First-principles data

At the PBEsol ΔSCF on r2SCAN+rVV10 geometries level, a C atom (in C6H20N4Ta; bonded to 3 H and N; one of 6 alike) of the adsorbed product of the step O-Ta(NMe2)4* + NH3 → O-Ta(NH2)(NMe2)3* + HNMe2 (earlier: Ta(NMe2)5 binds at O-H and loses NMe2 as HNMe2) on OH-terminated α-cristobalite SiO2(101) bearing 4.9 single Si–OH groups per square nanometer (adsorbate coverage of 0.61 per nm²) (remark: not checked against measurements; the product may have lower forms) shows a ΔBE(C 1s) referenced to C with 3 H neighbors and one N neighbor in gaseous Ta(NMe2)5 of 0.73 eV.